Computed values

r2SCAN+rVV10 run on Cs₂Mn₃Se₄ (Ibam, #72), at 300 K finished: wavenumber below which modes carry 50% of the heat in a polycrystal with 100 nm grains = 42 cm-1, wavenumber below which modes carry 90% of the heat in a polycrystal with 100 nm grains = 120 cm-1
r2SCAN run on PbAlO(BO₃) (Pnma, #62) finished: static dielectric constant ε0 = 12